First-principles data

Compound & Space group & Functional & Modulus of rigidity [GPa] & Young's modulus E [GPa] & ν & Density ρ [g/cm3] & Hydrostatic bulk modulus [GPa] & Universal anisotropy index (5G_V/G_R + K_V/K_R − 6) & measured \\
\hline
marcasite-type nickel diselenide & Pnnm & DFT-r2SCAN & 49.2 & 122 & 0.24 & 6.42 & 77.6 & 0.17 & density = 6.72 g/cm³ (kullerudite, calculated from cell, X-ray) \\